{"formula": "trigonal Ba1 Fe1 O6 Rh1", "sg": "P312", "case": "pressurized to 1.5 GPa", "xc": "DFT (PBEsol)", "remark": "doubtful", "net moment [μB per atom]": 0.12}
{"formula": "MnPtFe6", "sg": "P-6m2", "xc": "TM", "net moment [μB per atom]": 2.56}